Computed values

Formula & System & Theory & Remark & Result \\
\hline
amorphous In-Ga-Zn-O (In:Ga:Zn = 1:2:1) & O atom (bonded to 1 In, 1 Ga and 2 Zn at 1.88 to 2.18 Å), pristine structure from quench run 7 & r2SCAN with semicore states & such values missed their lab check; a learned potential made the glass & quadrupole coupling C_Q of ¹⁷O 2.66 MHz \\
amorphous In-Ga-Zn-O (In:Ga:Zn = 1:1:2) & O atom (bonded to 1 Ga and 3 Zn; 2.54 Å from the defect) at an O vacancy with one H 3.4 Å away (charge -1; as H on metal; the missing O was bonded to 1 Ga and 3 Zn; the metals nearest to the vacant site are Zn at 1.5 Å, Ga at 1.6 Å, Zn at 2.8 Å, Zn at 3.3 Å and Zn at 3.4 Å) & r2SCAN & such values missed their lab check; a learned potential made the glass; metals trap two of the electrons, and in HSE06 such forms are almost never as stable as charge +1 & quadrupole coupling C_Q of ¹⁷O 2.17 MHz; field-gradient asymmetry η 0.77 \\
amorphous In-Ga-Zn oxide (In:Ga:Zn = 1:1:4) & O atom (bonded to 4 Zn; 2.66 Å from the defect) at an O vacancy holding one H (charge -1; as H on metal; the missing O was bonded to 1 In and 2 Zn; nearest metals Zn at 1.6 Å, Zn at 1.8 Å, In at 1.8 Å, In at 2.8 Å and Zn at 2.8 Å) & LAK on r2SCAN geometries & such values missed their lab check; a learned potential made the glass; metals trap two of the electrons, and in HSE06 such forms are almost never as stable as charge +1 & quadrupole coupling C_Q of ¹⁷O 1.94 MHz \\
In-Ga-O in the amorphous phase (In:Ga at. ratio 2:1) & O atom (bonded to 2 In and 2 Ga; 2.93 Å from the defect) at an O vacancy holding two H (charge +2; as one H on metal and a hydroxyl; the missing O was bonded to 2 In and 2 Ga; nearest metals Ga at 1.9 Å, In at 2.2 Å, In at 2.3 Å, Ga at 3.3 Å and Ga at 3.5 Å) & r2SCAN & such values missed their lab check; a learned potential made the glass & quadrupole coupling C_Q of ¹⁷O 1.70 MHz; field-gradient asymmetry η 0.51 \\
Ga-Zn-O in the amorphous phase (Ga:Zn at. ratio 2:1) & O atom (bonded to 3 Ga; to 4 Ga without the defect; 2.48 Å from the defect) at an O vacancy holding one H (charge +1; as H on metal; the missing O was bonded to 2 Ga and 1 Zn; nearest metals Ga at 1.6 Å, Zn at 1.9 Å, Ga at 2.1 Å, Zn at 3.4 Å and Zn at 3.7 Å) & LAK on r2SCAN geometries & such values missed their lab check; a learned potential made the glass & quadrupole coupling C_Q of ¹⁷O 3.86 MHz \\
amorphous In-Ga-Zn-O (In:Ga:Zn = 2:3:1) & O atom (bonded to 3 In and 1 Zn; 2.97 Å from the defect) at an O vacancy holding one H (charge -1; as H on metal; the missing O was bonded to 3 In; nearest metals In at 1.8 Å, In at 2.3 Å, In at 2.5 Å, Zn at 2.9 Å and Ga at 3.0 Å) & r2SCAN & such values missed their lab check; a learned potential made the glass; metals trap two of the electrons, and in HSE06 such forms are almost never as stable as charge +1 & quadrupole coupling C_Q of ¹⁷O -3.07 MHz; field-gradient asymmetry η 0.14 \\
amorphous Ga-Zn oxide (Ga:Zn = 5:1) & O atom (bonded to 2 Ga and 1 Zn; 2.49 Å from the defect) at an O vacancy holding one H (charge -1; as H on metal; the missing O was bonded to 3 Ga; nearest metals Ga at 1.5 Å, Ga at 1.5 Å, Ga at 1.8 Å, Ga at 3.3 Å and Ga at 3.5 Å) & LAK on r2SCAN geometries & such values missed their lab check; a learned potential made the glass; metals trap two of the electrons & quadrupole coupling C_Q of ¹⁷O 5.68 MHz \\
In-Ga-O in the amorphous phase (In:Ga at. ratio 1:1) & O atom (bonded to 3 In; 2.77 Å from the defect) at an O vacancy holding two H (charge 0; as two H on metals; the missing O was bonded to 2 In and 2 Ga; nearest metals Ga at 2.2 Å, Ga at 2.2 Å, In at 2.3 Å, In at 2.8 Å and In at 3.4 Å) & LAK on r2SCAN geometries & such values missed their lab check; a learned potential made the glass & quadrupole coupling C_Q of ¹⁷O -3.01 MHz \\
amorphous In-Zn oxide (In:Zn = 1:5) & O atom (bonded to 1 In and 3 Zn; 3.39 Å from the defect) at interstitial H (charge -1; as H on metal; nearest metals Zn at 1.6 Å, Zn at 1.7 Å, Zn at 2.4 Å, Zn at 2.5 Å and In at 3.1 Å) & r2SCAN & such values missed their lab check; a learned potential made the glass; usually not the lowest form at this charge; the sign means little, as η is near 1 & quadrupole coupling C_Q of ¹⁷O 1.65 MHz; field-gradient asymmetry η 0.95 \\
amorphous InGaZnO4 (cooled at 3 K/ps) & O atom (bonded to 1 In, 1 Ga and 1 Zn; 3.27 Å from the defect) at an O vacancy holding one H (charge +1; as H on metal; the missing O was bonded to 1 In, 1 Ga and 1 Zn; nearest metals Zn at 1.8 Å, In at 2.0 Å, Ga at 2.5 Å, Ga at 3.3 Å and In at 3.7 Å) & r2SCAN & such values missed their lab check; a learned potential made the glass & quadrupole coupling C_Q of ¹⁷O 5.32 MHz; field-gradient asymmetry η 0.26 \\
amorphous Ga2O3 & O atom (bonded to 3 Ga; 2.66 Å from the defect) at an O vacancy holding two H (charge +2; as one H on metal and a hydroxyl; the missing O was bonded to 3 Ga; nearest metals Ga at 1.8 Å, Ga at 1.9 Å, Ga at 2.3 Å, Ga at 3.0 Å and Ga at 3.7 Å) & LAK on r2SCAN geometries & such values missed their lab check; a learned potential made the glass & quadrupole coupling C_Q of ¹⁷O 5.32 MHz \\
amorphous In-Zn oxide (In:Zn = 5:1) & O atom (bonded to 3 In and 1 Zn; 2.93 Å from the defect) at an O vacancy holding two H (charge +2; as one H on metal and a hydroxyl; the missing O was bonded to 2 In and 1 Zn; nearest metals Zn at 1.8 Å, In at 2.2 Å, In at 2.5 Å, In at 3.4 Å and In at 3.4 Å) & HSE06 on r2SCAN geometries & such values missed their lab check; a learned potential made the glass & quadrupole coupling C_Q of ¹⁷O -1.67 MHz \\
amorphous In-Ga-Zn-O (In:Ga:Zn = 4:2:3) & O atom (bonded to 4 In; 2.61 Å from the defect) at an O vacancy holding one H (charge -1; as H on metal; the missing O was bonded to 2 In and 1 Ga; nearest metals In at 1.8 Å, In at 1.8 Å, Ga at 2.1 Å, In at 3.1 Å and Ga at 3.2 Å) & HSE06 on r2SCAN geometries & such values missed their lab check; a learned potential made the glass; it may ionize in a larger cell; metals trap two of the electrons, and in HSE06 such forms are almost never as stable as charge +1 & quadrupole coupling C_Q of ¹⁷O 1.99 MHz \\
amorphous In-Ga-Zn-O (In:Ga:Zn = 5:1:6) & O atom (bonded to 2 In, 1 Ga and 1 Zn; 2.84 Å from the defect) at an O vacancy with one H 3.2 Å away (charge -1; as H on metal; the missing O was bonded to 1 In, 1 Ga and 1 Zn; the metals nearest to the vacant site are In at 1.7 Å, In at 2.0 Å, In at 2.3 Å, Zn at 2.3 Å and Zn at 3.7 Å) & LAK on r2SCAN geometries & such values missed their lab check; a learned potential made the glass; the structure isn't a minimum in HSE06; metals trap two of the electrons, and in HSE06 such forms are almost never as stable as charge +1 & quadrupole coupling C_Q of ¹⁷O 2.99 MHz \\
amorphous In-Ga-Zn-O (In:Ga:Zn = 3:1:2) & O atom (bonded to 1 In, 1 Ga and 1 Zn; to 1 In, 1 Ga and 2 Zn without the defect; 3.16 Å from the defect) at interstitial H (charge -1; as H on metal; nearest metals Ga at 1.7 Å, In at 1.9 Å, In at 2.3 Å, Zn at 3.2 Å and Ga at 3.5 Å) & r2SCAN & such values missed their lab check; a learned potential made the glass; usually not the lowest form at this charge; the sign means little, as η is near 1 & quadrupole coupling C_Q of ¹⁷O 4.45 MHz; field-gradient asymmetry η 0.90 \\
amorphous In-Ga-Zn-O (In:Ga:Zn = 3:1:1) & O atom (bonded to 2 In and 1 Ga; 3.93 Å from the defect) at interstitial H (charge -1; as a hydroxyl; nearest metals Zn at 2.3 Å, In at 2.5 Å, Zn at 2.5 Å, In at 2.7 Å and In at 3.0 Å) & r2SCAN & such values missed their lab check; a learned potential made the glass; metals trap two of the electrons, and in HSE06 such forms are almost never as stable as charge +1 & quadrupole coupling C_Q of ¹⁷O -3.85 MHz; field-gradient asymmetry η 0.77 \\